DFT results

Formula, Symmetry, Case, Theory, Softest optical mode frequency at q = 0 (negative if unstable) [cm^-1]
ordered Hf0.5Zr0.5, P-6m2, biaxially strained by -1.5% in the (0001) plane, r2SCAN meta-GGA, 90.09